Simulation summary

At the LDA level, InGaAl2P4 (#8) shows a relative energy vs. the Pm ordering with 62% heteroatomic pairs of 0.277 meV atom⁻¹.

According to rev-vdW-DF2, In2Ga2P2SbAs (#8) (remark: doubtful: it includes the strain energy of another functional's geometry) has a relative energy vs. the Pm ordering with 62% heteroatomic pairs of 18.35 meV atom⁻¹.